Nb2Mo in I4/mmm, (001) surface, 9.7 Å film by MS-B86bl → work function 3.60 eV